Computed values

formula	space group	system	functional	result
MnFe2Co	Cmmm, no. 65	+1.5% biaxial strain in the (100) plane	DFT-PBEsol	d_max from Fe to its first coordination shell 2.431 angstrom; strain along the (100) plane normal -1.597 %
LuFe2O4	C2/m	-1% biaxial strain in the (001) plane	DFT-PBE	d_max from Fe to its first coordination shell 2.240 angstrom; strain along the (001) plane normal 1.354 %